the reaction CH3CH* + O* → CH2CH* + OH* on Mo(111) / optB88-vdW//rev-vdW-DF2 (remark: not checked against measurements) / ΔE_rxn (species adsorbed separately) 0.21 eV
clean (0001) surface of ruthenium, reaction HfCp(NMe2)3 → Hf(C5H5)(NMe2)2* + NMe2* (HfCp(NMe2)3 = (cyclopentadienyl)tris(dimethylamido)hafnium) at a full inhibitor layer of CF3COOH (bound by CF3COOH → C2O2F3* + ½ H2; 6.3 per nm²), less one molecule per cell,, A = 1.57 nm² per cell / rev-vdW-DF2//r²SCAN+rVV10 (remark: not checked against measurements; the inhibitors move aside, over an unknown barrier) / ΔE_r for forming the adsorbed products from the non-interacting reactants 1.27 eV